Na₃Li₃CoBr₈ (R3̄m) | r²SCAN+U+rVV10 shifted to the HSE06 gap | long-wavelength refractive index 1.78 | ion-clamped dielectric constant 3.16 | refractive index at a wavelength of 589 nm 1.81 | long-wavelength refractive-index anisotropy 0.004 | optical anisotropy Δn (589 nm) 0.005 | Abbe number Vd 35
Ag2PbHgBr6 (R3) | r²SCAN+rVV10 shifted to the HSE06 gap | long-wavelength refractive index 2.24 | ion-clamped dielectric constant 5.01 | refractive index at a wavelength of 589 nm 2.40 | long-wavelength refractive-index anisotropy 0.021 | optical anisotropy Δn (589 nm) 0.032 | energy at which direct absorption first reaches 1 per micrometre 2.68 eV
BaV2O5(SeO3) (Pnma) | r²SCAN shifted to the HSE06 gap | long-wavelength refractive index 2.09 | ion-clamped dielectric constant 4.37 | refractive index at a wavelength of 589 nm 2.18 | long-wavelength refractive-index anisotropy 0.061 | optical anisotropy Δn (589 nm) 0.098 | Abbe number Vd 16
Na₃PaCl₇ (Cm) | r²SCAN+rVV10 shifted to the HSE06 gap | long-wavelength refractive index 1.67 | ion-clamped dielectric constant 2.78 | refractive index at a wavelength of 589 nm 1.69 | long-wavelength refractive-index anisotropy 0.018 | optical anisotropy Δn (589 nm) 0.021 | Abbe number Vd 44
Sr₆YCr(BO₃)₆ (R3̄) | r²SCAN+U shifted to the HSE06 gap | long-wavelength refractive index 1.73 | ion-clamped dielectric constant 2.98 | refractive index at a wavelength of 589 nm 1.74 | long-wavelength refractive-index anisotropy 0.016 | optical anisotropy Δn (589 nm) 0.017 | Abbe number Vd 60
LiBa3TcO6 (C2/c) | r²SCAN shifted to the HSE06 gap | long-wavelength refractive index 2.26 | ion-clamped dielectric constant 5.09 | long-wavelength refractive-index anisotropy 0.230 | optical anisotropy Δn (589 nm) 1.679 | energy at which direct absorption first reaches 1 per micrometre 1.66 eV | calculated onset–gap separation (E_onset − E_gap) 0.20 eV
P2S3 (P21/c) | r²SCAN+rVV10 shifted to the HSE06 gap | long-wavelength refractive index 2.51 | ion-clamped dielectric constant 6.29 | refractive index at a wavelength of 589 nm 2.66 | long-wavelength refractive-index anisotropy 0.366 | optical anisotropy Δn (589 nm) 0.431 | Abbe number Vd 13
KCrO₃F (P1) | r²SCAN shifted to the HSE06 gap | long-wavelength refractive index 1.81 | ion-clamped dielectric constant 3.29 | refractive index at a wavelength of 589 nm 1.87 | long-wavelength refractive-index anisotropy 0.198 | optical anisotropy Δn (589 nm) 0.223 | Abbe number Vd 20; vs expt.: KCrO3F (tetragonal, I41/a): refractive index 1.622 (single crystal, in the basal plane)
CaUO₂(SeO₃)₂ (P1̄) | r²SCAN shifted to the HSE06 gap | long-wavelength refractive index 1.86 | ion-clamped dielectric constant 3.48 | refractive index at a wavelength of 589 nm 1.91 | long-wavelength refractive-index anisotropy 0.077 | optical anisotropy Δn (589 nm) 0.089 | Abbe number Vd 29
La4Au3O4Cl (Amm2) | r²SCAN shifted to the HSE06 gap | long-wavelength refractive index 2.93 | ion-clamped dielectric constant 8.59 | refractive index at a wavelength of 589 nm 4.64 | long-wavelength refractive-index anisotropy 0.335 | optical anisotropy Δn (589 nm) 2.279 | energy at which direct absorption first reaches 1 per micrometre 2.05 eV
HfI₄ (C2/c) | r²SCAN shifted to the HSE06 gap + spin-orbit coupling | long-wavelength refractive index 2.30 | ion-clamped dielectric constant 5.28 | refractive index at a wavelength of 589 nm 2.50 | long-wavelength refractive-index anisotropy 0.060 | optical anisotropy Δn (589 nm) 0.084 | energy at which direct absorption first reaches 1 per micrometre 2.78 eV
PtRuO₄ (I4₁md) | r²SCAN shifted to the HSE06 gap | long-wavelength refractive index 3.23 | ion-clamped dielectric constant 10.4 | refractive index at a wavelength of 589 nm 4.14 | long-wavelength refractive-index anisotropy 0.084 | optical anisotropy Δn (589 nm) 0.088 | energy at which direct absorption first reaches 1 per micrometre 1.95 eV
C₁₅H₁₈N₂O₅ (P1̄) | r²SCAN+rVV10 shifted to the HSE06 gap | long-wavelength refractive index 1.86 | ion-clamped dielectric constant 3.45 | refractive index at a wavelength of 589 nm 1.98 | long-wavelength refractive-index anisotropy 0.616 | optical anisotropy Δn (589 nm) 0.824 | energy at which direct absorption first reaches 1 per micrometre 3.41 eV
CsRbTiSe2S (C2/m) | r²SCAN+rVV10 shifted to the HSE06 gap | long-wavelength refractive index 2.10 | ion-clamped dielectric constant 4.40 | refractive index at a wavelength of 589 nm 2.28 | long-wavelength refractive-index anisotropy 0.209 | optical anisotropy Δn (589 nm) 0.244 | energy at which direct absorption first reaches 1 per micrometre 2.31 eV
C₁₀H₂₄Br₂GeP₂ (C2/c) | r²SCAN+rVV10 shifted to the HSE06 gap | long-wavelength refractive index 1.82 | ion-clamped dielectric constant 3.32 | refractive index at a wavelength of 589 nm 1.87 | long-wavelength refractive-index anisotropy 0.118 | optical anisotropy Δn (589 nm) 0.144 | Abbe number Vd 26
Li2CoSnO4 (P2/m) | r²SCAN+U shifted to the HSE06 gap | long-wavelength refractive index 1.90 | ion-clamped dielectric constant 3.60 | refractive index at a wavelength of 589 nm 1.93 | long-wavelength refractive-index anisotropy 0.075 | optical anisotropy Δn (589 nm) 0.083 | Abbe number Vd 37